Computed values

Ti8O13(11-23) (R-3, rhombohedral) by r2SCAN meta-GGA -> surface energy 0.80 J/m²
Li3MgAu2(10-1) (C2/m, monoclinic) by r2SCAN meta-GGA -> surface energy 0.70 J/m²
Nb5Al(131) (Cmmm, orthorhombic) by r2SCAN meta-GGA -> surface energy 2.21 J/m²
Sr2Mo3O8(11-20) (P6_3mc, hexagonal) by r2SCAN+U -> surface energy 0.75 J/m²
Li2Tl2GeTe4(110) (Fmm2, orthorhombic) by r2SCAN+rVV10 -> surface energy 0.34 J/m²
Sc2O(0001) (P-3m1, trigonal) by r2SCAN meta-GGA -> surface energy 1.41 J/m²
M'-type yttrium orthotantalate(11-1) by r2SCAN meta-GGA -> surface energy 0.97 J/m²
Y3ZrO(221) (Pm-3m, cubic) by r2SCAN meta-GGA -> surface energy 1.21 J/m²
U2V2O11 (uranyl pyrovanadate) (P2_1/c, monoclinic), (100) surface plane by r2SCAN meta-GGA -> surface energy 0.30 J/m²
SrPbGeO4 (P212121), (110) surface by r2SCAN meta-GGA (remark: perhaps lowered by a distortion) -> surface energy 0.77 J/m²
Pr2Rh2Cu(010) (C2/c, monoclinic) by r2SCAN meta-GGA -> surface energy 1.20 J/m²
Sr4As2O(103) (I4/mmm, tetragonal) by r2SCAN meta-GGA -> surface energy 0.74 J/m²
Y12Ni6Zn(321) (Im-3, cubic) by r2SCAN meta-GGA -> surface energy 1.16 J/m²
NaAuTe(11-22) (P6_3/mmc, hexagonal) by r2SCAN meta-GGA -> surface energy 0.24 J/m²
Fe4Zn9 (I-43m), (110) surface by r2SCAN meta-GGA -> surface energy 1.27 J/m²
Ba2BiIrO6(211) (R-3, rhombohedral) by r2SCAN meta-GGA -> surface energy 0.67 J/m²